Computed values

At the rSCAN level, a sheet of BiSbSe2Te (+1.5% biaxial strain in its plane) shows an IP of 5.92 eV.

According to DFT-PBEsol, PbGe2 (P3m1, No. 156) has a volume of 27.8 A^3/atom.

At the DFT-r2SCAN level, HfTa2C2Si (P3m1, No. 156) shows an average DOS within approximately ±0.2 eV of the Fermi level of 0.381 states/eV per atom.

As measured, unstrained GaAs (sphalerite, F-43m) has a = 5.653 Å (298 K). As measured, unstrained GaAs (zincblende, F-43m) has a density of 5.35 g/cm³ (300 K). According to DFT-PBE, GaAs (gallium(III) arsenide) (-3% uniaxial strain along [111]) has a unit-cell edge length a of 5.714 angstrom, a ρ_calc of 5.154 g/cm^3, an average distance from each atom to its closest neighbor of 2.448 angstrom, a shortest As nearest-neighbour distance of 2.448 angstrom, a longest As bond length in the first coordination shell of 2.483 angstrom and an average transverse strain of 0.609 %.

According to DFT-PBE, TlO4F (F-43m, No. 216) (remark: without LO-TO splitting) has a top zone-centre optical mode of 607 cm^-1.

According to CHGNet 0.3.0 (machine-learned potential), HgZnSSe (R3m, No. 160) (+1% uniaxial strain along [0001]) has a volume of 25.4 A^3/atom.

According to GFN1-xTB (tight binding), GeSi5N8 (I-4) (+1.6% biaxial strain in the (001) plane) has an electron effective mass of 0.94 m_0.

According to WC, Ti2TaMoSi4 (Pmm2, No. 25) (-0.75% biaxial strain in the (001) plane) has an average DOS within approximately ±0.2 eV of the Fermi level of 0.457 states/eV per atom.